DFT results

orthorhombic CrSr3O5 [Pmmm]
functional: r²SCAN+U
calculated band gap: 0.00 eV